Calculations on CaCe3S4 (Cmmm) with TM yield a largest spin moment on one atom of 0.890 μB.
Calculations on MnRb2Br4 (I4/mmm, tetragonal) with DFT-r2SCAN (remark: not the ground state) yield a largest spin moment on one atom of 4.625 μB and an orbital moment of the most magnetic element of 0.004 μB.